Simulation summary

Ca3SiO [Imma], Si on O's site by r2SCAN with HSE06 band edges (remark: further charges may be stable) → zero phonon line (electron capture at charge +1) 0.36 eV, relaxation energy (electron capture at charge +1) 0.58 eV
Mg2S4SeZn3 [I-4m2, no. 119], fluorine on the selenium site by r2SCAN with HSE06 band edges → zero phonon line (hole capture at charge 0) 2.56 eV, relaxation energy (hole capture at charge 0) 1.13 eV, mean phonon energy (hole capture at charge 0) 29 meV, lower bound on the Huang Rhys factor (hole capture at charge 0) 38.8, classical barrier to nonradiative capture (hole capture at charge 0) 0.45 eV, emission peak if radiative (hole capture at charge 0) 1.43 eV
zinc carbodiimide [I-42d, no. 122], nitrogen-site vacancy by r2SCAN with HSE06 band edges → zero phonon line (hole capture at charge 0) 3.15 eV, relaxation energy (hole capture at charge 0) 1.06 eV, mean phonon energy (hole capture at charge 0) 112 meV, classical barrier to nonradiative capture (hole capture at charge 0) 1.04 eV, emission peak if radiative (hole capture at charge 0) 2.09 eV, emission width at 300 K (hole capture at charge 0) 0.82 eV
arsenopyrite-type RuSbTe, fluorine on the tellurium site by r2SCAN with HSE06 band edges (remark: further charges may be stable) → zero phonon line (electron capture at charge +1) 0.54 eV, relaxation energy (electron capture at charge +1) 0.28 eV, mean phonon energy (electron capture at charge +1) 22 meV, classical barrier to nonradiative capture (electron capture at charge +1) 0.06 eV
dibarium magnesium disilicate [C2/c, no. 15], barium-site vacancy by r2SCAN with HSE06 band edges (remark: further charges may be stable) → zero phonon line (electron capture at charge -1) 4.03 eV, relaxation energy (electron capture at charge -1) 1.33 eV, mean phonon energy (electron capture at charge -1) 69 meV, lower bound on the Huang Rhys factor (electron capture at charge -1) 19.3, classical barrier to nonradiative capture (electron capture at charge -1) 1.38 eV, emission peak if radiative (electron capture at charge -1) 2.71 eV
AsInSe3 [Cmc21, no. 36], arsenic self-interstitial by r2SCAN+rVV10 with HSE06 band edges (remark: further charges may be stable) → zero phonon line (hole capture at charge +2) 0.81 eV, relaxation energy (hole capture at charge +2) 0.52 eV, mean phonon energy (hole capture at charge +2) 10 meV, lower bound on the Huang Rhys factor (hole capture at charge +2) 50.8, classical barrier to nonradiative capture (hole capture at charge +2) 0.04 eV
Cd7MgTe8 [F-43m, no. 216], hydrogen interstitial defect by r2SCAN+rVV10 with HSE06 band edges → zero phonon line (electron capture at charge 0) 1.16 eV, relaxation energy (electron capture at charge 0) 0.90 eV, mean phonon energy (electron capture at charge 0) 47 meV, classical barrier to nonradiative capture (electron capture at charge 0) 0.02 eV
barytocalcite barium calcium carbonate, calcium-site vacancy by r2SCAN with HSE06 band edges (remark: further charges may be stable) → zero phonon line (electron capture at charge -1) 4.63 eV, relaxation energy (electron capture at charge -1) 1.15 eV, mean phonon energy (electron capture at charge -1) 78 meV, classical barrier to nonradiative capture (electron capture at charge -1) 2.61 eV, emission peak if radiative (electron capture at charge -1) 3.47 eV, emission width at 300 K (electron capture at charge -1) 0.74 eV
LaV3O9 [P21/m], La on V's site, site 2e at 0.74 0.25 0.35 by r2SCAN with HSE06 band edges → zero phonon line (electron capture at charge -1) 2.25 eV, relaxation energy (electron capture at charge -1) 1.24 eV, mean phonon energy (electron capture at charge -1) 29 meV, lower bound on the Huang Rhys factor (electron capture at charge -1) 42.6, classical barrier to nonradiative capture (electron capture at charge -1) 0.21 eV, emission peak if radiative (electron capture at charge -1) 1.01 eV
B4O11Sc2Sr2 [P-1, no. 2], beryllium on the boron site, site 2i at 0.15 0.84 0.9 by r2SCAN with HSE06 band edges (remark: further charges may be stable) → zero phonon line (electron capture at charge 0) 5.22 eV, relaxation energy (electron capture at charge 0) 1.42 eV, mean phonon energy (electron capture at charge 0) 72 meV, lower bound on the Huang Rhys factor (electron capture at charge 0) 19.6, classical barrier to nonradiative capture (electron capture at charge 0) 2.54 eV, emission peak if radiative (electron capture at charge 0) 3.80 eV
Zn2TiO4 [P4322], interstitial H by r2SCAN with HSE06 band edges → zero phonon line (hole capture at charge 0) 3.57 eV, relaxation energy (hole capture at charge 0) 0.81 eV, mean phonon energy (hole capture at charge 0) 68 meV, lower bound on the Huang Rhys factor (hole capture at charge 0) 11.8, classical barrier to nonradiative capture (hole capture at charge 0) 2.37 eV, emission peak if radiative (hole capture at charge 0) 2.76 eV
α-trisilicon tetranitride, zinc on the silicon site, site 6c at 0.09 0.83 0.29 by HSE06 (remark: further charges may be stable) → zero phonon line (electron capture at charge -1) 4.56 eV, relaxation energy (electron capture at charge -1) 0.89 eV, mean phonon energy (electron capture at charge -1) 93 meV, lower bound on the Huang Rhys factor (electron capture at charge -1) 9.6, classical barrier to nonradiative capture (electron capture at charge -1) 3.77 eV, emission peak if radiative (electron capture at charge -1) 3.67 eV